DFT results

[optB88-vdW] Ca6HfS8 in Fm-3m, No. 225: volume = 24.0 Å³ per atom